{"formula": "α-quartz silicon dioxide", "sg": "#154", "case": "B at an interstitial site, charge -1", "xc": "r²SCAN", "mean Bader charge on 3 O atoms at 3.1 Å from the defect centre [e]": -1.62, "net Bader charge of one oxygen atom located 3.4 Å from the centre of the defect [e]": -1.62, "net Bader charge of one silicon atom located 3.5 Å from the centre of the defect [e]": 3.23, "mean Bader charge on 2 O atoms at 3.6 Å from the defect centre [e]": -1.62, "net Bader charge of one oxygen atom located 4.1 Å from the centre of the defect [e]": -1.60, "net Bader charge of one silicon atom located 5.5 Å from the centre of the defect [e]": 3.23}
{"formula": "hydroxylated α-Al2O3(0001) with 15.3 bridging OH/nm²", "case": "reaction O-H* + Ir(acac)3 → O-Ir(acac)2* + Hacac (first ligand exchange), 1.37 nm² cell", "xc": "r²SCAN+rVV10", "remark": "this method missed its lab check on barriers; a higher saddle may lie on the way; crowded by its periodic images", "transition-state energy relative to the adsorbed state [eV]": 1.33, "reverse barrier from the adsorbed products [eV]": 0.02}
{"formula": "MeCHO adsorbed on amorphous Si3N4 with 4.3 NH2 and 4.3 NH per nm²", "case": "coverage 0.86 per nm², intact", "xc": "r²SCAN+rVV10", "remark": "one small patch, and a learned potential made the glass; the surface is metastable, as it has a lower form; at best metastable, as a reacted form is lower in r2SCAN+rVV10", "shortest O-Si bond length between adsorbate and surface [Å]": 1.76, "shortest C-N bond length between adsorbate and surface [Å]": 1.53, "largest Δr(C–O) upon adsorption [Å]": 0.191, "largest Δr(C–H) upon adsorption [Å]": -0.020, "largest Δd(C-C) on adsorption [Å]": 0.017}
{"formula": "Mg-Zr co-doped h-BN-like GaN (25% Mg, 25% Zr of cation sites), constrained to be planar", "case": "stress-free, one quasi-random Ga24Mg12Zr12N48 cell", "xc": "r²SCAN", "remark": "not checked against measurements", "ΔE vs. wurtzite (B4) [meV per formula unit]": 129.3}
{"formula": "HF2⁻-mediated Si–N bond scission in the SiCN model cluster Si(CH3)2(NH2)-NHSiH3 in water", "case": "3 further explicit waters, etchant at 1 mol/L, associative path", "xc": "r²SCAN-D4/SMD//B3LYP-D4", "remark": "this method missed its lab check", "Gibbs energy change ΔG for forming the prereaction complex from the separated reactants at 25 °C [kJ/mol]": 7.3, "first transition-state free energy referenced to the reactants at infinite separation (silicon–fluorine bond formation, 25 °C) [kJ/mol]": 48.1, "ΔG(INT1, adduct) at 25 °C relative to separated reactants [kJ/mol]": -15.3, "relative free energy at 25 °C of the adduct formed as the second intermediate, with the sum of the isolated reactants set to zero [kJ/mol]": 54.3, "free energy of the product complex with respect to the isolated reactants at 25 °C [kJ/mol]": -21.6}
{"formula": "Ir", "sg": "Fm-3m", "case": "slip by 1/6[11-2] on (111), under 2% compressive biaxial strain in the plane", "xc": "r²SCAN", "Burgers vector magnitude of the slip [Å]": 1.538}
{"formula": "free-standing (100) slab of nonpolar orthorhombic (Pbcn) ZrO2 with 5 cation layers", "case": "indexed on a 5.0 × 5.6 × 5.2 Å cell, bare", "xc": "one-shot HSE06 on r²SCAN+rVV10 orbitals and geometries", "remark": "this method missed its lab check; the Pbcn crystal isn't quite a minimum; it may have no barrier to the lower form; only metastable; the k-mesh can miss a band edge", "ionization energy (IE) from the bulk VBM to the mean vacuum level of the two faces [eV]": 8.64}
{"formula": "reaction SiCl2N(C(CH3)(NCH3))(CH3)* → Me-amd* + SiCl2* on Sc/Si-terminated ScSi(010) (axes c < a < b)", "case": "Me-amd: N,N'-dimethylacetamidinate", "xc": "rev-vdW-DF2", "remark": "not checked against measurements; the program warned about an electronic state", "ΔrE for separately adsorbed species [eV]": -1.01}
{"formula": "rutile SnO2 (110) surface after fluorination (4.7 × 10¹⁴ terminal and 4.7 × 10¹⁴ bridging F atoms/cm²)", "case": "surface Sn atom (bonded to F and 5 O; 1.9 Å below the surface's top heavy atom; one of 6 alike)", "xc": "r²SCAN ΔSCF on r²SCAN+rVV10 geometries", "remark": "its lab check passed, but had no case like this; its calibration, in a metal, may not carry over", "Sn 3d5/2 binding energy (referenced to the vacuum level, calibrated to one measured line) [eV]": 494.58}
{"formula": "bare Cu(111) surface", "case": "F atom (bonded to Mo; F-Mo 1.86 Å) of intact adsorbed MoF6, coverage 1.14 per nm²", "xc": "r²SCAN ΔSCF on r²SCAN+rVV10 geometries", "remark": "not checked against measurements", "initial-state contribution to the F 1s core-level shift relative to F bonded to Mo in gas-phase MoF6, with the work function of the adsorbate-free surface added [eV]": -2.18}
{"formula": "bare Rh(111) surface", "case": "O atom (bonded to H, and to 3 Rh of the surface) of intact adsorbed OH, coverage 1.01 per nm²", "xc": "r²SCAN ΔSCF on r²SCAN+rVV10 geometries", "remark": "not checked against measurements", "oxygen 1s core-electron binding energy shift (ΔCEBE) from O bonded to 2 H in gaseous H2O, after addition of the work function of the surface without adsorbate [eV]": -3.49, "initial-state contribution to ΔCEBE(O 1s) w.r.t. O bonded to 2 H in an isolated H2O molecule, with the work function φ of the adsorbate-free slab added [eV]": 1.89, "core-hole screening part of ΔEB(O 1s) relative to O coordinated by 2 H in H2O(g), with the adsorbate-free work function Φ added [eV]": -5.38}
{"formula": "the gas-phase dissociation InH2(PH3)⁺ → InH2 + PH3⁺", "xc": "ωB97M-V//ωB97X-D3(BJ)", "remark": "not checked against measurements", "ΔE of dissociation at 0 K [eV]": 4.33}